Simulation summary

Task: estimate the CCSD(T)//ωB97X-D3(BJ) result for the gas-phase reaction e + MoCl(OH) → Mo(OH) + Cl⁺ + 2e (remark: not checked against measurements).
Answer: minimum energy thermochemically required for the reaction at 0 K 17.13 eV

Task: estimate the ωB97M-V//ωB97X-D3(BJ) result for gaseous SrH (name: strontium monohydride).
Answer: Sr 5s weight in the hole orbital created by vertical ionization 72 %, H 1s weight in the hole orbital created by vertical ionization 13 %, contribution from outside the free atoms' occupied shells to the orbital emptied by vertical ionisation 15 % and RMS radius of the orbital vacated by vertical ionization 2.5 Å

Q: What does r2SCAN+rVV10//rev-vdW-DF2 give for the splitting of Co(CH₂CHCH₂)(CO)* into Co(CO)* and CH₂CHCH₂* on the CoSi₂(111) surface with silicon as the outermost layer (remark: the same calculation in rev-vdW-DF2 missed its lab check)?
A: The activation barrier relative to the adsorbed reactant is 0.70 eV.

Task: estimate the a mean-field microkinetic model on rev-vdW-DF2 (worse than guessing on published processes) result for thermal ALD of Rh on Rh(111) from Rh(EtCp)(CO)2, then NH3 (doses: 10 Pa for 2 s then 100 Pa for 10 s, with 5 s purges) (remark: this model missed its lab check; the model has no sink for the precursor's carbon, so any that stays limits growth; by-products leave only because the model's crowding weakens their binding; self-limited growth, with solid C favoured).
Answer: net growth per cycle (GPC) of Rh at 400 °C 1.8 atoms/nm²